Calculations on Sn3PbCl8 in Cm with GGA-PBEsol yield a mean electronic relative permittivity of 4.695 and a long-wavelength refractive index (mean over directions) of 2.167.